Sr2FeO3I (space group P4/nmm) by DFT-r2SCAN → mean spins with what they induce (Fe) 4.73 μB